With ωB97M-V//r²SCAN+rVV10, we obtain for MeOH adsorbed on Ge(100)-(2×1), with one OH and one H on each dimer, and every OH on the same side of the row (coverage 0.78 per nm², intact) (remark: not checked against measurements) an adsorption energy (negative if bound) of -0.73 eV.
Calculations on MeNH2 adsorbed on bare Cu(111) (coverage 1.14 per nm², intact) with r²SCAN+rVV10 (remark: this method missed its lab check) yield an adsorption energy (negative if bound) of -0.99 eV.
With rev-vdW-DF2//r²SCAN+rVV10, we obtain for AlMe2Cl adsorbed on bare amorphous InGaZnO4 (associative (non-dissociative) adsorption at 0.86 nm⁻²) (remark: not checked against measurements; one small patch, and a learned potential made the glass; counts from the monomer, though the vapour can be largely dimers; at best metastable, as a reacted form is lower in r2SCAN+rVV10) an adsorption energy (negative if bound) of -2.66 eV.
With rev-vdW-DF2, we obtain for the CH3C(CH2)OH adsorbate on Ru(10-11) (remark: this method missed its lab check) an adsorption energy (negative if bound) of -1.75 eV and a formation energy (against CH4(g), H2O(g) and H2(g)) of 1.60 eV.
Calculations on Hf(OEt)4 adsorbed on amorphous Al2O3 with 7.2 OH per nm² (associative (non-dissociative) adsorption at 0.45 nm⁻²) with r²SCAN+rVV10 (remark: not checked against measurements; one small patch, and a learned potential made the glass; counts from the monomer, though the vapour can be largely dimers; the surface is metastable, as it has a lower form; a bond of the surface opens) yield an adsorption energy (negative if bound) of -2.85 eV.
Calculations on cyclo[CH(CH2CH3)CH2CH2CH2CH2] adsorbed on Ni-terminated δ-Ni2Si(100) (axes b < a < c) with optB88-vdW//rev-vdW-DF2 (remark: the same calculation in rev-vdW-DF2 missed its lab check) yield an adsorption energy (negative if bound) of -0.99 eV and a formation energy (against CH4(g) and H2(g)) of 3.66 eV.
Calculations on SiMe3(NMe2) adsorbed on hydroxylated anatase TiO2(001), with 4.7 terminal OH per nm² (coverage 0.78 per nm², intact) with HSE06-D3//r²SCAN+rVV10 (remark: not checked against measurements; the real surface's reconstruction is left out; at best metastable, as a reacted form is lower in r2SCAN+rVV10) yield an adsorption energy (negative if bound) of -1.07 eV.
Calculations on SiMe4 adsorbed on bare AlN(10-10) (coverage 1.08 per nm², intact) with rev-vdW-DF2//r²SCAN+rVV10 (remark: not checked against measurements; at best metastable, as a reacted form is lower in r2SCAN+rVV10) yield an adsorption energy (negative if bound) of -0.82 eV.
Calculations on MgCp2 adsorbed on fluorinated β-Ga2O3(010), with 2.9 terminal F and 8.7 bridging F per nm² (associative (non-dissociative) adsorption at 0.73 nm⁻²) with RPBE-D3//r²SCAN+rVV10 (remark: not checked against measurements; partly dissociated, with a bond stretched by over 18%; the surface is metastable, as it has a lower form; a bond of the surface opens) yield an adsorption energy (negative if bound) of -2.75 eV.
With optB88-vdW//rev-vdW-DF2, we obtain for I2/IrSi(011), Si-terminated, axes b < a < c (remark: the same calculation in rev-vdW-DF2 missed its lab check; some starts fell apart, so it may be short-lived) an adsorption energy (negative if bound) of -1.10 eV and a formation energy (against HI(g) and H2(g)) of -1.14 eV.
With rev-vdW-DF2, we obtain for Al(CH3)F2/IrAl(110) with mixed Al/Ir termination (remark: this method missed its lab check) an adsorption energy (negative if bound) of -2.03 eV and a formation energy (against Al(s), CH4(g), HF(g) and H2(g)) of -4.09 eV.
With r²SCAN+rVV10, we obtain for TaCl5 adsorbed on Si-CH3-terminated a-SiO2 (4.1 Si-CH3 nm⁻²) (associative (non-dissociative) adsorption at 0.69 nm⁻²) (remark: not checked against measurements; one small patch, and a learned potential made the glass) an adsorption energy (negative if bound) of -0.55 eV.